Formula; Space group; Case; Theory; Remark; Result
amorphous InGaZnO₄ cooled from the melt at 3 K/ps; -; "Ga atom (bonded to 4 O; 3.31 Å from the defect) at an O vacancy (charge 0; the missing O was bonded to 2 In and 1 Ga; nearest metals Ga at 1.6 Å, In at 1.8 Å, In at 2.4 Å, Ga at 3.3 Å and Zn at 3.4 Å)"; LAK on r2SCAN geometries; "such values missed their lab check; a learned potential made the glass"; C_Q (e²qQ/h) of ⁷¹Ga -17.7 MHz
conversion of adsorbed HfCl₄ and adsorbed hydrogen into adsorbed HfCl₃ and adsorbed HCl on Hf/N-terminated HfN(100); -; -; harmonic transition-state theory on rev-vdW-DF2; "this method missed its lab check on barriers; the program warned about an electronic state; freeing the products takes more than this barrier; probably too high; only an estimate, as no saddle converged; a reactant or product has no intact minimum"; "log10 of the forward rate constant in s⁻¹ at 200 °C, per site at unit coverages -16.6; log10 of the forward rate constant in s⁻¹ at 300 °C, per site at unit coverages -11.1; log10 of the forward rate constant in s⁻¹ at 400 °C, per site at unit coverages -7.2"
L21 Cu₂ScAl; -; -; PBEsol + Boltzmann transport with electron-phonon scattering; the same calculation in r2SCAN missed its lab check; "phonon-limited electrical resistivity at 295 K 13.7 μΩ-cm; EMFP at 295 K (ρλ product / phonon-limited resistivity) 8.82 nm"
reaction Si(CH3)(N(C(CH3)(NCH(CH3)2))(CH(CH3)2))* → iPr-amd* + SiCH3* on Cu(111); -; iPr-amd: N,N'-diisopropylacetamidinate; rev-vdW-DF2; -; "TS Si···N distance (bond cleavage) 2.67 Å; imaginary frequency of the transition state (magnitude, rigid slab) 107 cm⁻¹; net Bader charge of the adsorbate at the transition state -0.05 e; ZPE correction to the forward barrier -0.03 eV"
a Si dangling bond (backed by two O and one Si) near the interface of SiO2 on Si0.75Ge0.25(110) strained to Si; -; 1.4 Å into the amorphous SiO2 from interface 1, total charge 0, reaction: Si• + H2 → Si-H + H; LC-ωPBE; "one path at one site in one model; the released atom ends up bonded, not free; the same calculation in HSE06 missed its lab check"; "initial-state energy on the reaction path, measured from the bare neutral dangling bond and isolated H₂ 0.16 eV; transition-state energy relative to the isolated neutral dangling bond and gas-phase H₂ 0.96 eV; final-state energy, EFS, with the bare neutral dangling bond and H₂ in the gas phase as the energy zero 0.25 eV; reaction energy at infinite separation of reactants and products 0.62 eV"
β-Si₃N₄(0001) termination carrying 6.0 NH₂ + 6.0 NH per nm²; -; "surface N atom (bonded to 2 H and Si, and to Ti of the adsorbate; donating an H bond to N; 0.1 Å above the adsorbate-free surface's top heavy atom) beside intact adsorbed Ti(OiPr)4, surface concentration Γ = 0.67 nm⁻²"; r2SCAN ΔSCF on r2SCAN+rVV10 geometries; its lab check passed, but had no case like this; "EB(N 1s) (adsorbate-free surface E_vac = 0, calibrated to one experimental line) 402.26 eV; nitrogen 1s core-electron binding energy shift (ΔCEBE) from the same level in the substrate 1.84 eV; ΔBE_initial(N 1s) vs. substrate peak 1.21 eV; screening component of the substrate-referenced nitrogen 1s binding-energy shift 0.63 eV"
single N-for-O substitution in an amorphous oxide with cation composition In:Ga:Zn = 4:2:3; -; O site, original bond lengths 1.85 Å (Ga), 2.09 Å (In), 2.14 Å (In); HISS; "a learned potential made the glass; not checked against measurements, and a related check on crystals missed; a single hole may be bound too weakly; one site in one model; includes a lasting rearrangement of the glass"; "trap depth Ec − Et (0/−) 0.50 eV; trap level Et − Ev (0/−) 2.65 eV"
gas-phase ion-pair formation e⁻ + InMe2(OPh) → InMe2⁺ + OPh⁻ + e⁻; -; -; PBE0-D3(BJ)//ωB97X-D3(BJ); not checked against measurements; thermodynamic energy threshold E_thr at 0 K 6.40 eV
SiH₂I₂ on clean anatase TiO₂(101); -; not dissociated, surface concentration 0.86E14 cm-2; RPBE-D3//r2SCAN+rVV10; "not checked against measurements; at best metastable, as a reacted form is lower in r2SCAN+rVV10"; E_ads (negative for stable adsorption) -0.76 eV
gas-phase reaction ZnPh2 → ZnPh + Ph; -; -; a collision-limit estimate on ωB97M-V//PBE0-D3(BJ); not checked against measurements; "upper-limit estimate of log10(k∞ / s⁻¹) at T = 200 °C -19.0; upper-limit estimate of log10(k∞ / s⁻¹) at T = 300 °C -12.2; upper-limit estimate of log10(k∞ / s⁻¹) at T = 400 °C -7.4"
gaseous Ni(acac)2⁺; -; cation of: bis(acetylacetonato)nickel; ωB97M-V//ωB97X-D3(BJ); "a ground state's spin is unsure; spin-contaminated"; ground-state multiplicity 2
amorphous Ga-Zn-O with Ga:Zn = 5:1; -; Ga atom (bonded to 4 O at 1.83 to 1.89 Å), defect-free, melt-quenched sample 2; HSE06 on r2SCAN geometries; "such values missed their lab check; a learned potential made the glass"; C_Q (e²qQ/h) of ⁷¹Ga 12.5 MHz
gaseous Ta(OMe)2; -; name: dimethoxotantalum; binary-encounter-Bethe (BEB) theory on Hartree-Fock orbitals with an ωB97M-V threshold; "not checked against measurements; Hartree-Fock's electronic state may differ from DFT's; a ground state's spin is unsure"; "Maxwellian electron-impact ionization rate coefficient at Te = 2 eV 1.2e-15 m³/s; Maxwellian electron-impact ionization rate coefficient at Te = 3 eV 6.1e-15 m³/s; Maxwellian electron-impact ionization rate coefficient at Te = 5 eV 2.7e-14 m³/s; Maxwellian electron-impact ionization rate coefficient at Te = 10 eV 1.1e-13 m³/s"
N on O's site in amorphous In-Zn oxide (In:Zn = 5:1); -; at an O site originally bonded to In at 2.08 Å, In at 2.13 Å, In at 2.17 Å, In at 2.27 Å; HISS; "a learned potential made the glass; not checked against measurements, and a related check on crystals missed; one site in one model"; "trap depth Ec − Et (+/−) 1.03 eV; trap level Et − Ev (+/−) 1.61 eV"
neutral Xe atom interacting with a neutral Cs atom in vacuum; -; interaction energy as a fraction of the bare internuclear repulsion, lowest state identified; scalar-relativistic r2SCAN; not checked against measurements; "interatomic screening function at 1.4 Å separation 0.00312; interatomic screening function at 1.5 Å separation 0.00249; interatomic screening function at 1.6 Å separation 0.00200; interatomic screening function at 1.8 Å separation 0.00127; interatomic screening function at 2 Å separation 0.000793; interatomic screening function at 2.2 Å separation 0.000491"
one Al atom on free-standing pristine monolayer MoS₂ in the 1H phase, under 6% biaxial tension; -; at its landing site; r2SCAN+rVV10; the spin state depends on the k-mesh; "m_Hirshfeld(Al) 0.01 Bohr magnetons; total spin magnetic moment 1 Bohr magnetons"
gaseous SnMe2(OH)2; -; name: dihydroxodimethyltin; ωB97M-V//ωB97X-D3(BJ); -; energy change of the cation on relaxation from the neutral geometry -0.71 eV
CO on 4H-SiC(0001) terminated by one H atom per surface Si atom; -; not dissociated, surface concentration 1.02E14 cm-2; r2SCAN+rVV10; -; "nearest nonbonded approach of adsorbate C to surface H 3.04 Å; largest Δr(C–O) upon adsorption 0.000 Å"
surface reaction Al(CH₃)₃Cl(ads) + RuCl(CO)₃(ads) → Ru(CH₃)Cl(CO)₃(ads) + Al(CH₃)₂Cl(ads) on Ru(0001); -; -; harmonic transition-state theory on optB88-vdW//rev-vdW-DF2; "the same calculation in rev-vdW-DF2 missed its lab check on barriers; a bond is so stretched that an adsorbate may be little more than its pieces; close to its periodic image, so may depend on the cell's size; the barrier may be far too high, as the path may not begin at the reactant's lowest pose; the path may not begin at the reactant's pose; only an estimate, as no saddle converged"; "log10 of the forward rate constant in s⁻¹ at 200 °C, per site at unit coverages -9.0; log10 of the forward rate constant in s⁻¹ at 300 °C, per site at unit coverages -4.9; log10 of the forward rate constant in s⁻¹ at 400 °C, per site at unit coverages -2.0"
cyclo[CH(SiCl)CHCHCHCH] adsorbed on Si/Ti-terminated C54-TiSi2(131) (axes a < b < c); -; -; r2SCAN+rVV10//rev-vdW-DF2; "the same calculation in rev-vdW-DF2 missed its lab check; some starts fell apart, so it may be short-lived"; formation energy w.r.t. HCl(g) + SiH₄(g) + CH₄(g) + H₂(g) 3.73 eV
scission of surface-bound Al(C₂H₅)₂Br into surface-bound Al(C₂H₅)Br and C₂H₅ on the Al/Sc termination of Al₃Sc(111); -; -; optB88-vdW//rev-vdW-DF2; the same calculation in rev-vdW-DF2 missed its lab check; "ETS − EIS, with the adsorbed reactant as initial state 0.56 eV; apparent activation barrier, referenced to the gas-phase reactant -1.24 eV"
neutral Mg atom interacting with a neutral Si atom in vacuum; -; lowest state found, referenced to the free atoms; scalar-relativistic r2SCAN; not checked against measurements; pair interaction energy at an interatomic distance of 2.4 Å -1.277 eV
second intermediate in the aqueous cleavage of the Si-Si bond of SiF2-Si on an edge of a ten-atom cage cut from silicon and capped with H, as on a (100) face (a cluster model of silicon) by HF2⁻; -; "3 further explicit waters, etchant at 1 mol/L, associative path; at this point: with the bond broken and a new group on the center"; ωB97M-V/SMD//B3LYP-D4; -; "partial charge on the central Si from IAO population analysis 1.66 e; partial charge on the leaving silicon from intrinsic atomic orbital analysis -0.34 e"
the reaction SiCl3OC(CH3)(CHC(CH3)(O))* → acac* + SiCl3* on Si-terminated PtSi(011) (axes b < a < c); -; acac: acetylacetonate; harmonic transition-state theory on RPBE//rev-vdW-DF2; "a lower, chelated state may have been missed; only an estimate, as no saddle converged"; "log10(k1/s⁻¹), forward step, T = 200 °C -2.1; log10(k1/s⁻¹), forward step, T = 300 °C 0.6; log10(k1/s⁻¹), forward step, T = 400 °C 2.4"
vitreous Zr₂Al₂O₇; -; reaction Al-O + NH3 → Al-NH2 + H-O of one molecule with one Al-O bond, for the bond with the lowest-lying transition state identified; r2SCAN+rVV10; "barely checked against measurements; a learned potential made the glass; probably about 0.2 eV too low, to judge by coupled cluster on molecules; the search is unsure in glasses with a metal; the attacked bond doesn't fully break"; Ea (from the molecule's lowest state next to the bond) 1.31 eV
the gas-phase dissociation TiCpMe3⁺ (rearranged) → TiCpMe2⁺ + CH3; -; -; ωB97M-V//ωB97X-D3(BJ); not checked against measurements; 0 K dissociation energy 2.78 eV
OH-covered amorphous SiO₂ (4.1 nm⁻²); -; "etch step (*O)2SiF2 + HF(g) + H2O(g) → (*O)SiF3 + *OH + H2O(g) (HF breaking the Si-O back bond, with H2O as the proton's relay; once the site has reacted with 1 HF), Si site with initial d(Si–F) = 1.57, 1.58 Å and d(Si–O) = 1.59, 1.61 Å, 1.45 nm² supercell"; r2SCAN+rVV10; "one patch of a glass that a learned potential made; one site of one small amorphous model; the surface is metastable, as it has a lower form"; "length of the Si–F bond formed in the reaction, in the product geometry 1.57 Å; length of the O–H bond formed in the reaction, in the product geometry 0.97 Å"
MgCu₂; Fd3̄m, No. 227; single-crystalline, (110) top surface, in-plane current with I ⟂ [11̄0], specularity parameter p = 0 at all surfaces; r2SCAN + a Boltzmann size-effect model; "not checked against measurements; its bulk resistivity comes from a calculation that missed its lab check"; "ρ_film (5 nm, 295 K) 15.6 μΩ-cm; ρ_film (10 nm, 295 K) 10.0 μΩ-cm; ρ_film (20 nm, 295 K) 7.12 μΩ-cm"
an O vacancy near the interface of Al2O3 on Ge(001); -; 3.5 Å into the amorphous Al2O3 from interface 1, the upper (001) face of Ge against Al2O3, at a site bonded to 3 Al; HISS; "one site in one model; shallow levels aren't counted; includes a wider rearrangement of the stack; a lower structure may be missing"; charge state of lowest formation energy over the whole Ge band gap 2 e
In-Ga-Zn oxide (amorphous, 1:3:2 metal atomic ratio); -; "O atom (bonded to 1 In, 1 Ga and 1 Zn; 2.21 Å from the defect) at interstitial H (charge -1; as a hydroxyl; nearest metals Zn at 2.4 Å, Zn at 2.5 Å, Ga at 2.5 Å, Zn at 2.8 Å and In at 3.1 Å)"; r2SCAN; "such values missed their lab check; a learned potential made the glass; metals trap two of the electrons, and in HSE06 such forms are almost never as stable as charge +1; includes a lasting rearrangement of the glass"; "¹⁷O C_Q 4.23 MHz; quadrupolar asymmetry parameter ηQ 0.32"
neutral Ca atom interacting with a neutral Ga atom in vacuum; -; collision: head-on, energy: CM frame, electronic state: lowest found; scalar-relativistic r2SCAN; not checked against measurements; "closest-approach distance at 1000 eV 0.521 Å; closest-approach distance at 3000 eV 0.3527 Å"
Y-substituted wurtzite Al₀.₇₅Sc₀.₂₅N (8.33% cation-site substitution); -; relaxed lattice parameters and positions (zero stress), one Al₃₂Sc₁₂Y₄N₄₈ SQS, no configurational averaging; r2SCAN+rVV10; -; "average Z*_Born(Al) for directions perpendicular to c 2.63 e; mean Born dynamical charge of Al along [0001] or [001] (c axis) 2.74 e; average Z*_Born(Y) for directions perpendicular to c 3.20 e; mean Born dynamical charge of Y along [0001] or [001] (c axis) 3.35 e; average Z*_Born(Sc) for directions perpendicular to c 3.01 e; mean Born dynamical charge of Sc along [0001] or [001] (c axis) 3.29 e"